formula	space group	case	method	remark	result	measured
LaHCl2	R3m	2D sheet, number of layers: 1	r²SCAN+D3(BJ)	-	formation energy -2.12 eV per atom	-
hafnium sulfide HfS2	R-3m	2D sheet, layer count 3	GW (G0W0@HSE06)	-	theoretical smallest direct gap 3.483 eV	-
KPrS2	R-3m	(11-20) surface, 4.1 Å film	PBEsol	-	surface energy 0.60 J/m²	-
Nb-Mo-Sn compound NbMoSn4	I4/mcm	-	HSE06	-	density of states within about 0.4 eV of the Fermi level 0.450 states/eV per atom	-
orthorhombic CaTiO3	Pnma	-	CAM-B3LYP	-	theoretical widest gap near the Fermi level 6.950 eV; theoretical gap between filled and empty levels 6.950 eV	band gap 3.4 eV (n-type)
HfS2Br2	-	sheet	PBEsol	-	ionization potential 6.06 eV	-
HfGa2-type Al2Ti	-	W at the Ti position, on 1 of 8 sublattice sites	HSE06	-	density of states within about 0.4 eV of the Fermi level 0.369 states/eV per atom	-
platinum sulfide PtS2	R-3m	-	HSEsol	-	theoretical smallest direct gap 1.840 eV; hole mass (harmonic mean over directions) 1.250 m_e	-
In3AgP2Se2	P-4m2	-	r2SCAN	-	theoretical widest gap near the Fermi level 0.434 eV; theoretical gap between filled and empty levels 0.434 eV	-
Sc2Pd9Te	P4/mmm	Se substituting for Te, 1 in 4	PBEsol	-	density of states within about 0.4 eV of the Fermi level 0.627 states/eV per atom	-
Co2FeAl	Fm-3m	Sn substituting for Fe, 1 in 8	PET-OMat-S (machine-learned potential)	-	substitution energy 1.02 eV	-
montebrasite (LiHAlPO5)	-	neutral Li-on-Al antisite defect (site 1 of 2), supercell of 36 atoms	PBEsol	-	net spin moment of the cell 2 μB; largest spin moment on one atom 0.188 μB	-
YScVAsO8	I-4m2	-	HSE06	-	bulk modulus 144 GPa	-
Ta-Mn-Co-Al compound TaMnCoAl	F-43m	-	r2SCAN	-	shear modulus (Hill average) 145.7 GPa; Young's modulus (Hill average) 360.4 GPa; elastic constant C11 418.5 GPa; elastic constant C12 133.1 GPa; elastic constant C44 147.8 GPa; Poisson's ratio (Hill average) 0.237	-
Cu2AlTeSe2	Cmc21	(100) surface, 11.8 Å film	HSE06	-	density of states within about 0.2 eV of the Fermi level 0.461 states/eV per atom	-
Pt-Cu-Zn compound PtCu5Zn6	Immm	(001) slab, slab thickness = 17.2 Å	PBEsol	-	work function 4.60 eV	-
LaTaGe	P4/nmm	-	BEEF-vdW	-	density of states within about 0.2 eV of the Fermi level 0.763 states/eV per atom	-
nickel germanide NiGe2	Fm-3m	-	r2SCAN	-	theoretical band gap 0.00 eV	-
Mn-Fe-Ni compound MnFe2Ni	P-6m2	neutral Mn vacancy, supercell of 36 atoms	r2SCAN	-	density of states within about 0.4 eV of the Fermi level 0.957 states/eV per atom; spin polarisation near the Fermi level -66.23 %; largest spin moment on one atom 3.611 μB	-
Cr4Fe5	I4/mmm	(110) surface, 11.8 Å film	r2SCAN	-	density of states within about 0.2 eV of the Fermi level 0.665 states/eV per atom; spin polarisation near the Fermi level -1.50 %; largest spin moment on one atom 3.072 μB	-
RbSb2	C2/m	(110) surface, 8.0 Å film	r2SCAN	-	ionization potential 3.31 eV	-
V4Zr3HfC6N2	Pm	-	r2SCAN	-	formation energy -0.99 eV per atom	-
alpha-Pt2Si	-	Ga at the Pt position, 12.5% Ga substitution	LDA (VWN)	-	density of states within about 0.4 eV of the Fermi level 0.390 states/eV per atom	-
PtTaSSe3	P3m1	neutral H interstitial, 24-atom cell, chemical potentials of the pure elements	rev-vdW-DF2	doubtful: it includes the strain energy of another functional's geometry	formation energy 0.48 eV	-
Pt-Ag compound PtAg3	R-3m	(11-20) slab, slab thickness = 7.0 Å	HISS	-	theoretical band gap 0.00 eV	-
Na2TeI6	R-3	-	rVV10	-	elastic constant C33 23.44 GPa; elastic constant C44 8.31 GPa; highest zone-centre vibration of the computed cell 161.9 cm⁻¹; Poisson's ratio (Hill average) 0.296	-
indium cadmium gallium fluoride InCdGaF6	P312	-	TASK	-	theoretical widest gap near the Fermi level 4.547 eV; theoretical gap between filled and empty levels 4.547 eV	-
lanthanum rhodium phosphide La3Rh9P2	P-3m1	As at the P position, on 1 of 4 sublattice sites	r²SCAN+SOC	doubtful: it includes the strain energy of another functional's geometry	substitution energy 1.21 eV	-
MgPt5Ag2	I4/mmm	-	r2SCAN	-	volume 15.7 Å³ per atom	-
HfGe3O8	C2/m	neutral H interstitial, supercell of 36 atoms	vdW-DF2	-	theoretical widest gap near the Fermi level 2.224 eV; theoretical gap between filled and empty levels 0.000 eV	-
mercury selenide HgSe	Pmmn	(100) slab, slab thickness = 8.7 Å	r2SCAN	-	electron affinity 4.72 eV	-
barium gold gallium antimonide Ba2Au4Ga3Sb	P-4m2	Sn at the Sb position, on 1 of 4 sublattice sites	N12	-	density of states within about 0.4 eV of the Fermi level 0.502 states/eV per atom	-